First-principles data

[optB86b-vdW on r²SCAN geometries] hexagonal tantalum disilicide [#180], vacancy-mediated Cr diffusion, substitutional on the Ta site, paired with a Ta vacancy, chemical potentials limited by the elemental phases or spontaneous vacancy formation, competing compounds neglected (remark: the same calculation in r2SCAN missed its lab check; an upper bound; a lower path may be missing; diffusion in real samples may be far faster): Ta-rich activation energy for diffusion via equilibrium vacancies = 8.62 eV, Si-rich activation energy for diffusion via equilibrium vacancies = 7.25 eV
[r²SCAN] missing Si atom close to the HfO2/Si(001) heterointerface, 1.6 Å into the Si from interface 2, the lower (001) face of Si against HfO2, at a site bonded to 4 Si, Fermi level at the VBM of Si, against Si (remark: one site in one model; the defect moves or rebonds away from this site; includes a wider rearrangement of the stack; not converged with the cell's size; not checked against measurements): defect formation energy in charge state +2 = 1.69 eV, defect formation energy in charge state +1 = 1.81 eV
[PBEsol on r²SCAN geometries] cubic IrAl [#221], vacancy-mediated K diffusion, on the Al sublattice, in a pair with one Al vacancy (remark: not checked against measurements; an upper bound; activation energies built on it missed their lab check): migration barrier in all three dimensions = 2.23 eV, highest transition-state energy among the impurity hops, referenced to the ground-state impurity–vacancy complex = 1.27 eV
[r²SCAN+rVV10] SiMe3Cl adsorbed on Si(111), with one F on each top Si atom, not dissociated, surface concentration 0.87E14 cm-2 (remark: not checked against measurements; an idealized termination): ΔE_ads (negative means binding) = -0.27 eV
[HISS] hexagonal lanthanum(III) oxide [#164], vanadium atom occupying a La lattice site, total spin moment of 2 μB in the 0 charge state and 3 μB in the -1 charge state (remark: one vibration describes it poorly; such values missed their lab check): Huang–Rhys factor in charge state 0, starting from the geometry of charge state -1 = 46, effective mode energy in charge state 0, one-dimensional 0/-1 configuration coordinate = 52 meV, effective mode energy in charge state -1, one-dimensional 0/-1 configuration coordinate = 19 meV
[r²SCAN-D4/SMD//B3LYP-D4 with 12 explicit outer waters] solution-phase exchange [WO2(C2H3O2)(OH)2(H2O)]⁻ + C2H4O2 ⇄ [WO2(C2H3O2)2(OH)(H2O)]⁻ + H2O (solvent: water), ligand, in any protonation state: acetate (remark: not checked against measurements, and ωB97M-V/SMD's mean absolute error on binding constants is 2.5 log units): log_10 K (25 °C) = -0.1
[TASK on r²SCAN geometries] CdTe (F-43m) with Cu on 3.12% of the Cd sites (4.5×10²⁰ cm⁻³), periodic array of neutral dopants, at the undoped r2SCAN+rVV10 lattice, no spin-orbit coupling (remark: the same calculation in HSE06 missed its lab check; the mass is rough, as the band is strongly mixed): m*_opt (holes) = 0.726 mₑ, Drude plasma frequency = 0.926 eV
[HSE06 on r²SCAN geometries] amorphous phase of In-Ga-Zn-O with 3:1:1 cation stoichiometry, O atom (bonded to 2 In and 2 Zn; 3.25 Å from the defect) at interstitial H (charge +1; as a hydroxyl; nearest metals In at 2.5 Å, Ga at 2.6 Å, Zn at 2.6 Å, In at 2.6 Å and In at 2.7 Å) (remark: such values missed their lab check; a learned potential made the glass): ¹⁷O quadrupole coupling constant (C_Q) = 2.61 MHz
[r²SCAN + Kubo-Greenwood on PBEsol geometries] cubic nickel monoaluminide [#221], W randomly substituted for Al, 24% of Al sites, equivalent to 11.8 per 100 total lattice sites, no thermal vibrations, isotropic average: residual (zero-temperature) resistivity = 126 μΩ·cm, specific residual resistivity of the defects ρ0/c = 11 μΩ cm per % of sites
[r²SCAN+rVV10] initially bare anatase TiO2(001), after replacing 1.6 O per nm² by S, 1.28 nm² cell (remark: the starting surface has a lower form): mean QTAIM (Bader) atomic charge of added S bonded to 2 Ti = -0.99 e, r(S-Ti), average bond length for added S atoms bonded to 2 Ti = 2.406 Å
[r²SCAN] amorphous phase of In-Ga-Zn-O with 1:3:6 cation stoichiometry, 84 O atoms, quenched structure 7, no defects (remark: not checked against measurements; a learned potential made the glass): mean initial-state ΔEB(O 1s) for the 14 sites with 2 Ga + 1 Zn coordination (zero at the mean of all O sites) = 0.16 eV, initial-state ΔBE(O 1s), avg. of the 3 atoms bonded to 3 Ga vs. avg. of all O = 0.43 eV, mean initial-state ΔEB(O 1s) for the 12 sites with 1 Ga + 2 Zn coordination (zero at the mean of all O sites) = -0.16 eV, mean initial-state ΔEB(O 1s) for the 15 sites with 1 Ga + 3 Zn coordination (zero at the mean of all O sites) = 0.21 eV, initial-state ⟨ΔEB⟩ for O 1s (12 sites coordinated by 1 In, 1 Ga and 1 Zn, relative to ⟨EB⟩ of all O sites) = -0.18 eV, initial-state ⟨ΔEB⟩ for O 1s (5 sites coordinated by 1 In, 1 Ga and 2 Zn, relative to ⟨EB⟩ of all O sites) = 0.20 eV
[ωB97X-D3(BJ)] pre-reactive complex in the gas-phase reaction of NbBr5 with HN(CH3)2 forming Nb(N(CH3)2)Br4 and HBr, S = 0: S_rel (298 K, 1 bar, separated reactants as zero) = -179.8 J/(mol K), overall charge on the first reactant's atoms by Hirshfeld (stockholder) partitioning = -0.17 e
[r²SCAN] amorphous phase of In-Ga-Zn-O with 5:1:6 cation stoichiometry, O atom (of a hydroxyl; neighbours In at 2.17 Å (which has 5 O), Zn at 2.25 Å (5 O), In at 2.37 Å (5 O); H at 0.973 Å; 0.97 Å from the defect) at an O vacancy holding two H (charge +2; as one H on metal and a hydroxyl; the missing O was bonded to 1 In and 2 Zn; nearest metals Zn at 1.9 Å, Zn at 2.0 Å, In at 2.2 Å, Zn at 2.7 Å and Zn at 3.1 Å) (remark: not checked against measurements; a learned potential made the glass; without the cell's charged background, about 0.2 eV higher per unit of positive charge; with the core hole its sign may differ): initial-state O 1s core-level shift (CLS) from the mean O binding energy in the defect-free film = 0.67 eV, O 1s BE shift (initial state only, same atom, defective minus pristine) = 1.01 eV
[PBEsol] Rh [Fm-3m], randomly placed Mo atoms on Rh sites, 5.8 per 100 lattice sites: crystallographic density Dx = 12.6 g cm⁻³, volumetric strain with respect to the ideal crystal with an equal number of sites (error bar of at least 0.5 percentage points) = 0.7 %
[rev-vdW-DF2] pristine (100) facet of Cu, ordered monolayer of the thiol C6HF5S (R-SH → RS* + ½ H2, R = pentafluorophenyl), grafting density 2.63 molecules/nm², 1 per simulation cell (remark: without the metal adatoms that real thiolates bind): average number of bonds anchoring the adsorbate to the surface = 4 per molecule, average adsorbate–substrate bond length d(S–Cu) = 2.33 Å
[LAK on r²SCAN geometries] amorphous In-Ga-Zn oxide (In:Ga:Zn = 1:4:1), O atom (neighbours Ga at 1.82 Å (which has 5 O), Zn at 1.90 Å (4 O), In at 2.12 Å (6 O); 4.23 Å from the defect) at an O vacancy holding one H (charge 0; as H on metal; the missing O was bonded to 3 Ga and 1 Zn; nearest metals Ga at 1.7 Å, Ga at 1.9 Å, Ga at 2.5 Å, Zn at 2.7 Å and Ga at 3.6 Å) (remark: a learned potential made the glass; it may ionize in a larger cell; this form is never the stable one in HSE06): s-projected atomic spin population (PAW sphere) = 0.009 electrons, p-projected spin density integrated over the atomic PAW sphere = 0.051 electrons
[r²SCAN+rVV10] SrTiO3 (amorphous), reaction Ti-O + HCl → Ti-Cl + H-O of one molecule with one Ti-O bond, FS, typical 1.8 Å Ti–O bond with attacked Ti (4 O) and leaving O (1 Ti, 3 Sr, angles to the bond 109°, 114°, 124°) (remark: a learned potential made the glass; other bonds change too; the molecule falls apart with no barrier; the attacked bond doesn't fully break): interatomic distance from the attacked Ti center to the leaving-group O = 2.00 Å, Ti–Cl_mol distance at the attacked Ti = 2.63 Å, distance between the Cl of the molecule and the transferred H = 2.16 Å, interatomic distance between the departing O and the migrating H = 0.97 Å
[RPBE//rev-vdW-DF2] reaction NiCpN* → Ni(Cp)* + N* on Al-terminated Ni2Al3(10-11) (remark: this method puts whole depositions too far uphill): energy of reaction with all species adsorbed separately = -1.88 eV
[HISS] N on Si's site near the interface of nitrided SiO2 on Si(001), Si side of interface 1, d = 2.6 Å (remark: one site in one model; one charge is only metastable; includes a wider rearrangement of the stack; the same calculation in HSE06 missed its lab check): thermodynamic transition level ε(-1/-2) relative to the Si valence band maximum = 1.44 eV
[RPBE ΔSCF on r²SCAN+rVV10 geometries] pristine aluminum (111) substrate, Mo atom (bonded to 6 F) of intact adsorbed MoF6, adsorbate coverage of 0.91 per nm² (remark: its lab check passed, but had no case like this; its calibration, in a metal, may not carry over; at best metastable, as a reacted form is lower; about the mean of a spin-split line; less sure for a transition metal in a compound): EB(Mo 3d5/2) (EF = 0, calibrated to one experimental line) = 229.31 eV
[HSE06] monoclinic ZrO2 [P21/c], Cl on O's site next to Nb on Zr's site, charge +1, spin 1/2, on the O site with 3 Zr at a mean 2.09 Å, about C1 symmetry, nucleus: Nb with 6 O at 2.03 to 2.20 Å and 1 Cl at 2.37 Å, part of the defect and with the most spin (remark: not checked against measurements): ⁹³Nb quadrupolar coupling constant (CQ) = 73.3 MHz, asymmetry parameter of the electric-field-gradient (EFG) tensor = 0.77
[rev-vdW-DF2] pristine (111) facet of Pd, ordered monolayer of the thiol C8H18S (R-SH → RS* + ½ H2, R = octyl), grafting density 5.09 molecules/nm², 1 per simulation cell (remark: this kind of calculation missed its lab check; r2SCAN+rVV10's magnetism here may be an artefact; such tilts were far too large): chain tilt with respect to the substrate normal = 30 °
[HSE06 on r²SCAN+rVV10 geometries] polar orthorhombic (Pca21) ZrO2 with In on 6.25% of the cation sites and compensating vacancies on 1.56% of the O sites, ε = 0% (biaxial), (001) film, Zr30In2O63 SQS supercell, uniform P reversal, spacer and polar layers trading places (remark: not checked against measurements): switching barrier Eb = 35.9 meV per formula unit
[HSE06] 3C-carborundum, defect pair of a vacant Si site and a P atom occupying a Si lattice site, 3C polytype, charge 0, spin 3/2, about Cs symmetry, nucleus: Si with 4 C at 1.84 to 1.90 Å, 1.84 Å from the atom with the most spin: local spin population from Voronoi analysis = 0.010 electrons, s-projected spin magnetization within the atom's PAW sphere = -0.003 electrons, p-projected spin magnetization within the atom's PAW sphere = -0.007 electrons, Nd↑ − Nd↓ in the atom's PAW sphere = 0.011 electrons